Simulation summary

Crystal & Case & Functional & Remark & Result \\
\hline
amorphous InGaZnO_x (In/Ga/Zn molar ratio 2/3/1) & Zn atom (neighbours O at 1.95, 2.11, 2.15, 2.26 and 2.38 Å; H at 1.76 Å; nearest metal Ga at 3.08 Å; 1.76 Å from the defect) at interstitial H (charge 0; as H on metal; nearest metals Zn at 1.8 Å, Ga at 2.6 Å, Ga at 2.7 Å, Ga at 2.9 Å and Zn at 3.1 Å) & LAK on r2SCAN geometries & a learned potential made the glass; this form is never the stable one in HSE06 & net s spin on the atom (in its PAW sphere) 0.006 electrons; net p spin on the atom (in its PAW sphere) 0.017 electrons; net d spin on the atom (in its PAW sphere) 0.045 electrons \\
HfO$_2$(001) (monoclinic, clean surface) & C atom (bonded to 3 H and C) of intact adsorbed acetic acid, adsorbate coverage of 0.95 per nm² & r2SCAN ΔSCF on r2SCAN+rVV10 geometries & its lab check passed, but had no case like this; the surface is metastable, as it has a lower form; at best metastable, as a reacted form is lower; a bond of the surface opens & core-level C 1s binding energy (from the vacuum level of the adsorbate-free surface, calibrated to one measured line) 290.47 eV \\
the reaction SiI3OCH3* → CH3O* + SiI3* on Si-terminated NbSi2(10-12) & - & RPBE//rev-vdW-DF2 & the path may rise further; a lower path, on which other bonds change too, may exist; only an estimate, as no saddle converged; further bonds break past the saddle & energy of the transition state relative to the gas-phase reactant 0.94 eV \\
single silicon atom adsorbed on the Pd/Si-terminated (10$\bar{1}$0) face of Pd$_2$Si in the Fe$_2$P structure & non-reconstructed surface, lowest-γ termination & r2SCAN meta-GGA & not checked against measurements; the crystal distorts easily, so it may depend on the cell & magnitude of the saddle's imaginary frequency (across [001]) 2.7 THz \\
amorphous Si$_3$N$_4$ with 4.3 NH$_2$ and 4.3 NH per 100 Å² of surface & (cyclopentadienyl)tris(dimethylamido)hafnium adsorbed on a full inhibitor layer of trichloro(propyl)silane (bound by Si(nPr)Cl3 + H* → SiC3H7Cl2* + HCl; 2.6 per nm²), less one molecule per cell,, supercell area of 1.16 nm² & transition-state theory on HSE06-D3(BJ)//r2SCAN+rVV10 & not checked against measurements; one patch of a glass that a learned potential made; the slab has a lower form; with estimated vibrations & log10 of the rate constant of molecular desorption in s⁻¹ (150 °C) 11.0; log10 of the rate constant of molecular desorption in s⁻¹ (250 °C) 12.6 \\
the fifth transition state in the aqueous cleavage of the Si-N bond of Si(NH2)3-NHSiH3 (a cluster model of silicon nitride) by two HF & 3 further explicit waters, etchant at 1 mol/L, its parts already together, associative path; at this point: H transfer & B3LYP-D4/C-PCM & - & Si-N distance (bond to the leaving group) 1.955 Å; magnitude of the imaginary frequency 1035 cm-1 \\
the gas-phase reaction VBr2 → VBr + Br & - & ωB97M-V//PBE0-D3(BJ) & unsure, as CCSD(T) disagrees & bond dissociation enthalpy at 298 K 382.5 kJ/mol; Gibbs energy of reaction at 298 K and 1 bar 344 kJ/mol; Gibbs energy of reaction at 500 K and 1 bar 317 kJ/mol; Gibbs energy of reaction at 700 K and 1 bar 289 kJ/mol \\
amorphous Al$_2$O$_3$ surface with an OH density of 7.2 nm⁻² & tricarbonyl(trimethylenemethane)ruthenium adsorbed on a full inhibitor layer of acetic acid (bound by AcOH + OH* → C2H3O2* + H2O; 5.4 per nm²), less one molecule per cell,, supercell area of 1.11 nm² & transition-state theory on optB88-vdW//r2SCAN+rVV10 & not checked against measurements; one patch of a glass that a learned potential made; the reference layer relaxed to a lower form; the slab has a lower form; with estimated vibrations & log10 of the rate constant of molecular desorption in s⁻¹ (150 °C) 9.7; log10 of the rate constant of molecular desorption in s⁻¹ (250 °C) 11.2; log10 of the rate constant of molecular desorption in s⁻¹ (350 °C) 12.2 \\
one Ge dopant at a first-layer Ta lattice site of the Ta(110) slab & - & r2SCAN+rVV10 on rescaled rev-vdW-DF2 geometries & the same calculation in rev-vdW-DF2 missed its lab check on pure metals & substitution energy (Ge taken from solid Ge, Ta returned to solid Ta) -1.43 eV; segregation energy (from the like site 4.6 Å deep, negative if this site is favored) -0.92 eV \\
F⁻ formation from gaseous SnFBr$_2$ by electron-induced ion-pair dissociation, leaving SnBr$_2$⁺ & - & PBE0-D3(BJ)//ωB97X-D3(BJ) & not checked against measurements & thermochemical threshold energy at 0 K 9.11 eV \\
an O vacancy in amorphous InGaZnO4 & 168-atom sample no. 6, Fermi level at the conduction band minimum, against ½O2 & HISS & a learned potential made the glass; not checked against measurements; the highest saddle's energy is only estimated & lowest formation energy plus long-range migration barrier (charge +2) 4.73 eV \\
substitutional Cu at a top-layer Si site of the Si-terminated Mo$_3$Si(110) surface & - & rev-vdW-DF2 & - & height of Cu above the clean surface's top atoms 0.12 Å; displacement of Cu from the lattice site 0.13 Å; distance from Cu to the nearest Mo 2.55 Å; Bader charge of Cu -0.32 e; largest displacement of a host atom 0.12 Å \\
the reaction AlH(CH3)2Cl* → AlH(CH3)2* + Cl* on Al-terminated RuAl(100) & - & harmonic transition-state theory on rev-vdW-DF2 & this method missed its lab check on barriers & log10 of the forward rate constant in s⁻¹ (200 °C) 11.4; log10 of the forward rate constant in s⁻¹ (300 °C) 11.6; log10 of the forward rate constant in s⁻¹ (400 °C) 11.8; log10 of the backward rate constant in s⁻¹ (300 °C, per site at unit coverages) 11.3 \\
phosphosilicate glass with one P to eight Si (modelled as Si32P4O74) & reaction Si-O + HBr → Si-Br + H-O of one molecule with one Si-O bond, at one 1.61 Å bond picked as typical, with the attacked Si bonded to 4 O, and the leaving O to 2 Si at an angle of 162° to the bond & r2SCAN+rVV10 & barely checked against measurements; the glass is a bond-switching model; probably about 0.2 eV too low, to judge by coupled cluster on molecules; the attacked bond doesn't fully break & transition-state energy (relative to the free gas and the empty glass) 1.73 eV; activation barrier (from the molecule's lowest state beside the bond) 2.11 eV \\
clean (100) surface of NiO & reaction Ni(acac)* + Hacac(g) → Ni(acac)2* + H* (on O) at a top Ni atom (originally bonded to 5 O), cell area 1.38 nm² & r2SCAN+rVV10 & not checked against measurements; crowded by its periodic images & reaction energy of the ligand's uptake -1.50 eV \\
S substituting for Sc at the coincidence interface of Al3Sc(111) with N-terminated WC-type TaN(0001) & one solute atom per 0.87 nm², matched at 1:4 surface cells, rotated by 0°, TaN strained by -1.6% and -1.6% & DFT (PBEsol) & not checked against measurements; an idealized interface, with no sites tried inside the TaN & segregation energy from a substitutional site in bulk Al3Sc (negative if bound) (most stable site) -0.91 eV \\
O-vacancy defect in an a-Ga-Zn-O film composition of Ga:Zn = 5:1 (atomic) & - & HSE06 + transition-state theory with r2SCAN prefactors & a learned potential made the glass; not checked against measurements & standard deviation over samples of the activation energy of the defect's diffusivity (charge +2, 100 to 400 °C) 0.27 eV \\
an adlayer of CH3C on Mo(321) & 1.11 nm² cell & r2SCAN+rVV10//rev-vdW-DF2 & - & mean formation energy per adsorbate (0.9 per nm², against CH4(g) and H2(g)) 0.97 eV; mean formation energy per adsorbate (2.7 per nm², against CH4(g) and H2(g)) 0.91 eV; mean formation energy per adsorbate (4.5 per nm², against CH4(g) and H2(g)) 0.93 eV; mean formation energy per adsorbate (5.4 per nm², against CH4(g) and H2(g)) 0.93 eV; mean formation energy per adsorbate (7.2 per nm², against CH4(g) and H2(g)) 1.08 eV; mean formation energy per adsorbate (9.0 per nm², against CH4(g) and H2(g)) 1.30 eV \\
clean (10$\bar{1}$0) surface of AlN & O atom (in ClMoO2; bonded to Mo) of reacted MoO2Cl2 (split into ClMoO2 (on Al and N) and Cl (on Al)), adsorbate coverage of 1.08 per nm² & r2SCAN+rVV10 & other products may be lower & bond length O-Mo 1.67 Å; height above the adsorbate-free surface's top heavy atom 2.9 Å \\
reaction HfO(OH)(g) + e⁻ → HfO(g) + OH⁻(g) & - & CCSD(T)//ωB97X-D3(BJ) & not checked against measurements & thermochemical threshold energy at 0 K 2.81 eV \\
amorphous Ta$_2$O$_5$ surface with an OH density of 4.7 nm⁻² & reaction O-H* + Ru(chd)(CO)3 → O-Ru(CO)3(chd·H)* (Ru(chd)(CO)3 = tricarbonyl(1,3-cyclohexadiene)ruthenium), at a gas pressure of 10 Pa, in a 1.27 nm² simulation cell & transition-state theory on optB88-vdW//r2SCAN+rVV10 & r2SCAN+rVV10 missed its lab check on sticking probabilities; one patch of a glass that a learned potential made; the slab has a lower form; with estimated vibrations & Arrhenius activation energy of the reaction from the adsorbed state (250 °C) 1.33 eV; log10 of the rate constant of the reaction from the adsorbed state in s⁻¹ (250 °C) -1.3; log10 of the forward rate per site in s⁻¹, ignoring the reverse reaction (250 °C) -4.5 \\
hydroxylated (0001) slab of hexagonal La$_2$O$_3$ (OH coverage: 10.0 nm⁻²) & Hf atom (in Cl3Hf; bonded to 3 Cl, and to 3 O of the surface) of the adsorbed product of the step O-H* + HfCl4 → O-HfCl3* + HCl, adsorbate coverage of 0.83 per nm² & HSE06 ΔSCF on r2SCAN+rVV10 geometries & its lab check passed, but had no case like this; one of several forms of this termination; the surface is metastable, as it has a lower form; its calibration, in a metal, may not carry over; the product may have lower forms; a little less sure, as it converged slowly; less sure for a transition metal in a compound & core-level Hf 4f7/2 binding energy (from the vacuum level of the adsorbate-free surface, calibrated to one measured line) 20.27 eV \\
one Ti atom on free-standing monolayer 1H-MoS$_2$ with O substituting both S atoms of one column & saddle-point geometry for through-sheet diffusion & r2SCAN+rVV10 & - & distance from the sheet's mid-plane 0.62 Å; Bader charge of Ti 1.69 e; Hirshfeld moment of Ti 0.00 μB; net spin moment 0 μB; shortest Ti-O distance 1.84 Å; shortest Ti-Mo distance 2.48 Å \\
gas-phase dissociative ionization e⁻ + SeMeBr → SeMe + Br⁺ + 2 e⁻ & - & CCSD(T)//ωB97X-D3(BJ) & not checked against measurements & thermochemical threshold energy at 0 K 13.81 eV \\